DFT results

When Si2P2O (space group Cmc21) (+2% biaxial strain in the (001) plane, other dimensions held) is calculated with MACE-MPA-0 (machine-learned potential), the energy relative to the unstrained cell is 6.043 meV/atom and the mean in-plane stress, positive in tension is 2.384 GPa.